1. a-Al2O3 slab with 7.2 surface OH per nm², reaction [C2F3O2]* + MoO2Cl2 → Cl* + [C2F3O2]MoO2Cl* at a full inhibitor layer of CF3COOH (bound by CF3COOH + OH* → C2O2F3* + H2O; 3.6 per nm²), less one molecule per cell,, 1.11 nm² cell, gas at 10 Pa: transition-state theory on ωB97M-V//r²SCAN+rVV10 (remark: not checked against measurements; in the adsorbed product the ligand only bridges to the surface; one patch of a glass that a learned potential made; the product can fall back, so it assumes a further step that takes 1 s; the slab has a lower form; with estimated vibrations) log10 of the site-normalized net reaction rate in s⁻¹ at 250 °C, with competing channels neglected -16.0, log10 of the site-normalized net reaction rate in s⁻¹ at 400 °C, with competing channels neglected -15.7, log10 of the site-normalized net reaction rate in s⁻¹ at 550 °C, with competing channels neglected -15.5
2. a-SiO2 slab with 4.1 surface OH per nm², reaction [C2H5O]* + MoF6 → F* + [C2H5O]MoF5 at a full inhibitor layer of ethanol (bound by EtOH + OH* → C2H5O* + H2O; 3.4 per nm²), less one molecule per cell,, 1.45 nm² cell, gas at 10 Pa: transition-state theory on HSE06-D3(BJ)//r²SCAN+rVV10 (remark: not checked against measurements; one patch of a glass that a learned potential made; the slab has a lower form; with estimated vibrations) log10 of the site-normalized net reaction rate in s⁻¹ at 250 °C, with competing channels neglected -11.1, log10 of the site-normalized net reaction rate in s⁻¹ at 400 °C, with competing channels neglected -8.9, log10 of the site-normalized net reaction rate in s⁻¹ at 550 °C, with competing channels neglected -7.4
3. NH2/NH-terminated amorphous Si3N4 (4.3 NH2/nm², 4.3 NH/nm²), reaction N-H* + Ru(EtCp)2 → N-Ru(EtCp)* + EtCpH (Ru(EtCp)2 = bis(ethylcyclopentadienyl)ruthenium) at a full inhibitor layer of hexafluoroacetylacetone (enol) (bound by Hhfac + NH2* → C5HO2F6* + NH3; 1.7 per nm²), less one molecule per cell,, 1.16 nm² cell, gas at 10 Pa: transition-state theory on r²SCAN+rVV10 (remark: not checked against measurements; its edge-sharing tetrahedra may be unusually reactive; one patch of a glass that a learned potential made; the slab has a lower form; with estimated vibrations) log10 of the site-normalized net reaction rate in s⁻¹ at 150 °C, with competing channels neglected -18.3, log10 of the site-normalized net reaction rate in s⁻¹ at 250 °C, with competing channels neglected -14.7, log10 of the site-normalized net reaction rate in s⁻¹ at 350 °C, with competing channels neglected -12.6
4. bare Ru(0001) surface, reaction Ru(EtCp)2 → C14H17Ru* + H* (by C-H scission; Ru(EtCp)2 = bis(ethylcyclopentadienyl)ruthenium) at a full inhibitor layer of benzaldehyde (bound by benzaldehyde → C7H5O* + ½ H2; 2.5 per nm²), less one molecule per cell,, 1.57 nm² cell, gas at 10 Pa: transition-state theory on optB88-vdW//r²SCAN+rVV10 (remark: not checked against measurements; assumes that the H is carried off; with estimated vibrations) log10 of the site-normalized net reaction rate in s⁻¹ at 150 °C, with competing channels neglected 4.2, log10 of the site-normalized net reaction rate in s⁻¹ at 250 °C, with competing channels neglected 4.0, log10 of the site-normalized net reaction rate in s⁻¹ at 350 °C, with competing channels neglected 3.5
5. a-HfO2 slab with 6.7 surface OH per nm², reaction O-H* + Hf(OtBu)4 → O-Hf(OtBu)3* + tBuOH (Hf(OtBu)4 = tetrakis(tert-butoxo)hafnium) at a full inhibitor layer of acetylacetone (enol) (bound by Hacac + OH* → C5H7O2* + H2O; 3.3 per nm²), less one molecule per cell,, 1.19 nm² cell, gas at 10 Pa: transition-state theory on rev-vdW-DF2//r²SCAN+rVV10 (remark: not checked against measurements; a surface atom is drawn up, over an unknown barrier; an unconfirmed saddle; crowded by its periodic images; one patch of a glass that a learned potential made; with estimated vibrations) log10 of the site-normalized net reaction rate in s⁻¹ at 150 °C, with competing channels neglected -22.5, log10 of the site-normalized net reaction rate in s⁻¹ at 250 °C, with competing channels neglected -19.8, log10 of the site-normalized net reaction rate in s⁻¹ at 350 °C, with competing channels neglected -17.9
6. clean TiN(100), reaction iPrOH → OiPr* + H* (by O-H scission, with the H going to the surface's N; iPrOH = isopropanol), 1.16 nm² cell, gas at 10 Pa: transition-state theory on optB88-vdW//r²SCAN+rVV10 (remark: r2SCAN+rVV10 missed its lab check on sticking probabilities; its electronic state is in doubt; the product can fall back, so it assumes a further step that takes 1 s) log10 of the site-normalized net reaction rate in s⁻¹ at 150 °C, with competing channels neglected -3.1, log10 of the site-normalized net reaction rate in s⁻¹ at 250 °C, with competing channels neglected -5.0, log10 of the site-normalized net reaction rate in s⁻¹ at 350 °C, with competing channels neglected -6.2, log10 of the site-normalized net reaction rate in s⁻¹ at 450 °C, with competing channels neglected -7.0
7. bare W(110) surface, reaction Ru(tmm)(CO)3 → C7H5O3Ru* + H* (by C-H scission; Ru(tmm)(CO)3 = tricarbonyl(trimethylenemethane)ruthenium) at a full inhibitor layer of butanal (bound by butanal → C4H7O* + ½ H2; 4.0 per nm²), 1.48 nm² cell, gas at 10 Pa: transition-state theory on rev-vdW-DF2//r²SCAN+rVV10 (remark: not checked against measurements; an unconfirmed saddle; assumes that the H is carried off; the inhibitors move aside, over an unknown barrier; with estimated vibrations) log10 of the site-normalized net reaction rate in s⁻¹ at 150 °C, with competing channels neglected -23.9, log10 of the site-normalized net reaction rate in s⁻¹ at 250 °C, with competing channels neglected -20.0, log10 of the site-normalized net reaction rate in s⁻¹ at 350 °C, with competing channels neglected -17.3